We ran B3LYP-D4/C-PCM on the second intermediate in the aqueous cleavage of the Ta-N bond of TaO(OH)2-NHTaO(OH)2 (a cluster model of the oxidised surface of a nitride of Ta) by HO2⁻ (keeping its O-O bond) (3 further explicit waters, etchant at 1 mol/L, a path on which the metal first binds the new group; at this point: with the bond whole and a new group other than water on the metal) and found that its Ta-N bond distance (bond to the leaving group) is 2.239 Å. When the post-reaction complex of the gas-phase protolysis Ta(N(CH3)2)5 + CH3OH → Ta(N(CH3)2)4(CH3O) + HN(CH3)2 (singlet) is calculated with ωB97X-D3(BJ), the d(Ta–N) for the bond broken by the reaction is 2.45 Å, the Mayer bond order (MBO) of the Ta–N bond cleaved during the reaction is 0.32, the d(H–O) for the bond broken by the reaction is 2.15 Å, the Mayer bond order (MBO) of the H–O bond cleaved during the reaction is 0.00, the Ta–O separation for the bond created by the reaction is 1.99 Å and the MBO(Ta–O) for the bond formed during the reaction is 0.92. When the gas-phase protolysis Ta((CH3)3CN)(N(CH3)2)3 + N2H4 → Ta((CH3)3CN)(N(CH3)2)2(NH2NH) + HN(CH3)2 is calculated with ωB97X-D3(BJ), the r_Ta–N (new bond in product 1) is 2.00 Å, the Mayer bond order of the first product's new tantalum–nitrogen bond is 1.18, the Hirshfeld charge of Ta in the first product is 0.65 e, the r_H–N (new bond in product 2) is 1.01 Å and the Mayer bond order between the newly bonded H and N atoms in the second product is 0.98. We ran ωB97X-D3(BJ) on the gas-phase ligand exchange via proton transfer TaBr5 + (CH3)3CNH2 → Ta((CH3)3CNH)Br4 + HBr and found that its r_Ta–N (new bond in product 1) is 1.90 Å, its Mayer bond order of the first product's new tantalum–nitrogen bond is 1.40, its Hirshfeld charge of Ta in the first product is 0.56 e, its r_H–Br (new bond in product 2) is 1.42 Å and its Mayer bond order between the newly bonded H and Br atoms in the second product is 0.99.